## La5Re3N11 in P4/mmm
r²SCAN results
enthalpy of formation: -1.08 eV/atom

## Sr2PtH4 in I4/mmm
HSE results
computed bandgap: 1.37 eV

## NaCd4P3 in R-3m
HSE results
computed smallest valence-to-conduction band separation at the same k-point: 0.65 eV

## Ra3As2S8 in R-3c
r2SCAN+rVV10 results
enthalpy of formation: -1.26 eV/atom